1. Eu5Rh2 (C2/c): DFT-r2SCAN elastic stiffness constant C46 -0.5 GPa